Computed values

Within r2SCAN meta-GGA, Cu2GaBSeS3 [Cc] is found to have an energy of mixing from Cu2GaBSe4 and Cu2GaBS4 in the Ama2 structure of 4.631 meV/atom.